First-principles data

[r2SCAN+rVV10] α-cristobalite SiO2(101) with a single-silanol density of 4.9 nm⁻², band of the antisymmetric deformation of CH3 bonded to C (4 modes per cell) at the reacting site after the step O-H* + Hf(MeCp)2Me(OMe) → O-Hf(MeCp)2Me* + MeOH, A_cell = 1.6 nm² (remark: not checked against measurements; the product may have lower forms): surface-normal component of the infrared intensity per cell = 14 km/mol